DFT results

We ran LAK on r2SCAN geometries on an O atom (bonded to 4 In; 3.96 Å from the defect) at an O vacancy holding one H (charge -1; as H on metal; the missing O was bonded to 3 In; nearest metals In at 2.1 Å, In at 2.1 Å, In at 3.1 Å, In at 3.6 Å and Ga at 3.7 Å) in amorphous In-Ga-Zn oxide (In:Ga:Zn = 10:1:1) (remark: such values missed their lab check; a learned potential made the glass; it may ionize in a larger cell; metals trap two of the electrons, and in HSE06 such forms are almost never as stable as charge +1; includes a lasting rearrangement of the glass) and found that its ¹⁷O QCC (C_Q) is 1.51 MHz. We ran transition-state theory on optB88-vdW//r2SCAN+rVV10 on MoO2Cl2 adsorbed on a full inhibitor layer of aniline (bound by aniline + OH* → C6H6N* + H2O; 2.7 per nm²) on amorphous MoO3, OH coverage 4.1 nm⁻² (native MoOx model) (cell footprint 1.46 nm²) (remark: not checked against measurements; one patch of a glass that a learned potential made; with estimated vibrations) and found that its activation energy for molecular desorption from the Arrhenius equation at 400 °C is 0.89 eV, its lg(k_des/s⁻¹), molecular desorption, T = 250 °C is 9.5, its lg(k_des/s⁻¹), molecular desorption, T = 400 °C is 11.4 and its lg(k_des/s⁻¹), molecular desorption, T = 550 °C is 12.6. When Ni_5 cluster on the clean Ti-terminated TiN(111) surface (lowest-energy geometry found, no chemical reaction with the support) is calculated with RPBE (remark: the same calculation in r2SCAN+rVV10 missed its lab check; the program warned about an electronic state; the slab's magnetism may be an artefact), the −E_form per atom of the adsorbed cluster, relative to isolated adatoms (positive = stable) is 0.22 eV and the detachment energy of one atom to an isolated adatom is 0.42 eV. When bis(cyclopentadienyl)ruthenium adsorbed on a full inhibitor layer of butylphosphonic acid (bound by BuPO3H2 + OH* → PC4H10O3* + H2O; 0.7 per nm²) on methylated amorphous SiO2 with 2.8 Si-CH3/nm² and 1.4 OH/nm² (model of SiOCH) (lateral cell area 1.45 nm², under 10 Pa of gas) is calculated with transition-state theory on HSE06-D3(BJ)//r2SCAN+rVV10 (remark: not checked against measurements; one patch of a glass that a learned potential made; the slab may have a lower form; with estimated vibrations), the log10 of the equilibrium site occupancy (fraction of sites) by the intact molecule at 250 °C, neglecting reactions is -5.0. When Ir (Fm-3m) (under a constant hydrostatic pressure of 4 GPa, in shear on (111) along [11-2], other stresses relaxed, stress and strain counted from the hydrostatic state) is calculated with r2SCAN, the lowest phonon frequency at 7% shear strain (small-supercell wavevectors, translational modes excluded, negative if imaginary) is 2.31 THz and the lowest phonon frequency at 10.5% shear strain (small-supercell wavevectors, translational modes excluded, negative if imaginary) is 0.99 THz. We ran r2SCAN ΔSCF on r2SCAN+rVV10 geometries on a C atom (bonded to 3 H and C; one of 3 alike) of intact adsorbed (2,4-dimethylpentadienyl)(ethylcyclopentadienyl)ruthenium on hydroxylated m-HfO2(-111) with terminal and bridging OH coverages of 2.3 and 2.3 nm⁻² (areal coverage of 0.76 per square nanometer) (remark: its lab check passed, but had no case like this) and found that its C 1s BE (vs. E_vac of the adsorbate-free surface, one-point calibration to experiment) is 290.00 eV. We ran harmonic transition-state theory on optB88-vdW//rev-vdW-DF2 on Co(CH2CHCH2)(a) → Co(a) + CH2CHCH2(a) on the (100) face of CoSi exposing both Co and Si (remark: the same calculation in rev-vdW-DF2 missed its lab check on barriers; DFT didn't follow the whole path) and found that its log10 k_fwd (s⁻¹) at 200 °C is 0.5, its log10 k_fwd (s⁻¹) at 300 °C is 2.6, its log10 k_fwd (s⁻¹) at 400 °C is 4.1 and its log10 of the site-normalized backward rate constant in s⁻¹ at unit coverages, 300 °C is 7.7. When As on Hf's site in HfSiO4 (I41/amd) is calculated with HSE06 (remark: a charge may not be stable; this method missed its lab check on levels), the ZPL position for electron capture by a center of charge 0 is 5.23 eV, the lattice reorganization energy λ (e⁻ capture, initial q = 0) is 1.15 eV, the average phonon energy for electron capture in charge state 0 is 91 meV, the classical energy barrier to non-radiative electron capture by the defect in charge state 0 is 3.60 eV, the emission peak energy for radiative electron capture in charge state 0 is 4.08 eV and the FWHM at 300 K of the luminescence from electron capture by a centre of charge 0 is 0.79 eV. When a Ta atom (in Cl4H5HfN3Ta; bonded to 2 N and 4 Cl) of the adsorbed product of the step Hf-N-H* + TaCl5 → Hf-N-TaCl4* + HCl (earlier: HfCl4 binds at N-H and loses Cl as HCl, then NH3 replaces the grafted group's Cl with NH2, releasing HCl (three times)) on β-Si3N4(0001) with 6.0 NH2 and 6.0 NH per nm² (coverage 0.67 per nm²) is calculated with HSE06 ΔSCF on r2SCAN+rVV10 geometries (remark: not checked against measurements; the product may have lower forms; less sure for a transition metal in a compound), the Ta 4f7/2 XPS peak shift in binding energy, referenced to Ta with 5 bonded Cl neighbours in TaCl5 vapour is -4.42 eV. When aluminum nitride (P63mc) (hexagonal wurtzite, compressive loading parallel to [2-1-10], cell otherwise free to deform) is calculated with r2SCAN (remark: past the first instability in r2SCAN), the true stress in compression at 16% strain is 89.5 GPa, the true stress in compression at 18% strain is 107.2 GPa, the true stress in compression at 20% strain is 130.2 GPa, the true stress in compression at 22% strain is 154.2 GPa, the true stress in compression at 24% strain is 183.7 GPa and the true stress in compression at 26% strain is 216.0 GPa. We ran harmonic transition-state theory on RPBE//rev-vdW-DF2 on H abstraction from NH3* by Me-amd* yielding NH2* and HMe-amd* on the (10-11) surface of ruthenium (HMe-amd: N,N'-dimethylacetamidine, Me-amd: N,N'-dimethylacetamidinate) (remark: the barrier may be too low, as DFT didn't follow the whole path) and found that its log10 of the forward rate constant in s⁻¹ at 200 °C, per site at unit coverages is 1.2, its log10 of the forward rate constant in s⁻¹ at 300 °C, per site at unit coverages is 2.9, its log10 of the forward rate constant in s⁻¹ at 400 °C, per site at unit coverages is 4.1 and its log10 of the site-normalized backward rate constant in s⁻¹ at unit coverages, 300 °C is 5.4. When parallel-stacked bilayer BN sliding from the Ab Bc to the Ab Ca configuration (out-of-plane pressure of 4 GPa, stacking labeled bottom to top, anions in uppercase) is calculated with LDA (remark: not checked against measurements), the monolayer 2D elastic constant C11 is 299.1 N/m and the monolayer 2D elastic constant C12 is 70.7 N/m. When cleavage on the (01-12) plane of Bi (R-3m) (A7 structure, cut between atomic planes 3.07 Å apart) is calculated with RPBE on rescaled r2SCAN geometries (remark: not checked against measurements; may depend on the slab's thickness), the relaxed cleavage energy (sum over both faces, 1×1 cell) is 0.337 J/m^2. When a Zn atom (bonded to 3 O and 1 H; to 4 O without the defect; 1.73 Å from the defect) at an O vacancy holding two H (charge +2; as one H on metal and a hydroxyl; the missing O was bonded to 1 In, 1 Ga and 2 Zn; nearest metals Zn at 1.8 Å, Zn at 2.0 Å, Ga at 2.2 Å, In at 2.9 Å and Zn at 3.3 Å) in amorphous phase of In-Ga-Zn-O with 2:1:2 cation stoichiometry is calculated with LAK on r2SCAN geometries (remark: such values missed their lab check; a learned potential made the glass), the nuclear quadrupole coupling constant C_Q of ⁶⁷Zn is 10.6 MHz. We ran ωB97M-V//ωB97X-D3(BJ) on Zn(CH3)2 + HCOOH → Zn(HCOO)(CH3) + CH4 (gas-phase protonolysis) (remark: this method missed its lab check on activation energies) and found that its activation enthalpy at 298 K relative to the separated reactants on the singlet surface is 3.5 kJ mol⁻¹. We ran r2SCAN on an O atom (neighbours Ga at 1.86 Å (which has 4 O), Ga at 1.90 Å (5 O), Ga at 1.90 Å (5 O); 2.41 Å from the defect) at interstitial H (charge -1; as H on metal; nearest metals Ga at 1.5 Å, Ga at 1.8 Å, Ga at 3.0 Å, Ga at 3.1 Å and Ga at 3.2 Å) in amorphous Ga-Zn oxide (Ga:Zn = 5:1) (remark: such values missed their lab check; a learned potential made the glass; usually not the lowest form at this charge) and found that its ¹⁷O QCC (C_Q) is 4.75 MHz and its quadrupolar asymmetry is 0.15. We ran scalar-relativistic PBE0 on the isolated neutral Al–Mn diatomic system (energies in the center-of-mass system, collision at zero impact parameter, lowest state found) (remark: not checked against measurements) and found that its distance of closest approach at 1 eV is 1.902 Å, its distance of closest approach at 3 eV is 1.701 Å, its distance of closest approach at 10 eV is 1.422 Å, its distance of closest approach at 30 eV is 1.161 Å, its distance of closest approach at 100 eV is 0.898 Å and its distance of closest approach at 300 eV is 0.657 Å. When the aqueous conversion of [Cu(OH)(H2O)] (linear, singlet) to [Cu(OH)(H2O)2] (T-shaped, singlet) (balanced by liquid water) is calculated with ωB97M-V/SMD//B3LYP-D4 with 12 explicit outer waters and a learned potential's vibrations (remark: not checked against measurements; unsure by about 10 kJ/mol), the standard Gibbs energy change at 25 °C is 8.0 kJ mol⁻¹. When Al(CH3)F on Rh(211) is calculated with rev-vdW-DF2 (remark: some starts fell apart, so it may be short-lived), the net Bader charge of the adsorbate is 0.93 e, the ΔWF on adsorption, 1.07 nm² per adsorbate is 0.20 eV and the highest harmonic wavenumber of the adsorbate is 3002 cm^-1. We ran r2SCAN on Al at the Σ5 (001) twist GB in bcc Mo (one segregated atom for every 0.99 nm² of boundary) (remark: not checked against measurements) and found that its surface segregation energy from a substitutional site in bulk Mo, solute at its most stable site on either fracture surface (negative if bound) is -1.10 eV. We ran r2SCAN on interstitial O2 in a-InGaZnO4 (cooling rate 270 K/ps) (remark: a learned potential made the glass; not checked against measurements, and a related check on crystals missed) and found that its standard deviation over sites beside voids of the effective correlation energy U is 0.35 eV. We ran PBEsol (partly with r2SCAN force constants) + T-matrix and Boltzmann transport on H on the C site (H_C) in zinc-blende silicon carbide (charge state +1, off-site H (interstitial–vacancy-like), free-carrier scattering neglected, defect concentration 1×10²⁰ cm⁻³) (remark: the same calculation in r2SCAN missed its lab check on dopants that give free carriers; the defect's scattering is probably a little low; may not be converged in the phonon mesh; from a small supercell, whose images affect the defect strongly) and found that its loss of lattice thermal conductivity (LTC) at 300 K is 65 % and its increase in thermal resistivity at 300 K is 3.8 m K/kW. We ran collision-limit rate theory on ωB97M-V//ωB97X-D3(BJ) on the gas-phase ligand-exchange reaction MoI4 + Al(CH3)2Cl → MoClI3 + Al(CH3)2I (remark: not checked against measurements; no saddle was found, and the real rate may be far lower) and found that its log10 rate constant (upper bound, cm3 molecule-1 s-1, 100 °C, high-P limit) is -11.3, its log10 rate constant (upper bound, cm3 molecule-1 s-1, 200 °C, high-P limit) is -10.8, its log10 rate constant (upper bound, cm3 molecule-1 s-1, 300 °C, high-P limit) is -10.4 and its log10 rate constant (upper bound, cm3 molecule-1 s-1, 400 °C, high-P limit) is -10.1. When the first intermediate in the aqueous cleavage of the Si-N bond of Si(NHSiH3)(NH2)2-NHSiH3 (a cluster model of silicon nitride) by H3PO4 (3 further explicit waters, etchant at 1 mol/L, associative path; at this point: adduct) is calculated with ωB97M-V/SMD//B3LYP-D4, the Si-N Wiberg bond order (bond to the leaving group) is 0.72, the IAO charge on the central Si atom is 1.71 e, the IAO-derived partial atomic charge on the N being displaced is -1.16 e and the Wiberg index of the Si–O bond just formed is 0.47.